Computed values

Q: What does rVV10 give for a sheet of monoclinic PtV2Se6 [#12] (2 layers thick)?
A: The work function is 5.5 eV.

Q: What does WC give for the (110) surface of Au2AgZn [P4/mmm] (10.4 Å film) (remark: doubtful)?
A: The work function is 4.6 eV.

Q: What does r²SCAN give for a tetragonal CaNiSb2(100) slab [#129] (4.3-Å-thick slab)?
A: The work function is 4.5 eV.

Task: estimate the r2SCAN+rVV10 result for the (100) surface of NiTi [Pnma] (10.2 Å film).
Answer: work function 3.3 eV

Q: What does r²SCAN give for a monoclinic Y2PdGe(001) slab [#11] (14.5-Å-thick slab)?
A: The work function is 2.4 eV.

Q: What does r²SCAN give for a tetragonal LaZnSi(100) slab [#119] (8.5-Å-thick slab)?
A: The work function is 3.3 eV.

Task: estimate the HSE06 result for a tetragonal Ti4MoIr5(110) slab [#123] (8.1-Å-thick slab).
Answer: work function 4.5 eV

Task: estimate the LDA+SOC result for a (110) film of Ti2MoAl (approx. thickness 14 Å, W instead of the outermost Ti).
Answer: work function 5.1 eV

Q: What does PBEsol+SOC give for the (10-10) surface of Be2Re [P63/mmc] (3.8 Å film)?
A: The work function is 4.8 eV.

Q: What does HSE06 give for a cubic LaScGa2(110) slab [#225] (12.5-Å-thick slab)?
A: The work function is 3.5 eV.

Q: What does r²SCAN give for the (010) surface of Zr5In [Cmmm] (6.8 Å film)?
A: The work function is 3.8 eV.

Q: What does r²SCAN give for a cubic PbTe2(001) slab [#205] (3.8-Å-thick slab) (remark: doubtful)?
A: The work function is 4.1 eV.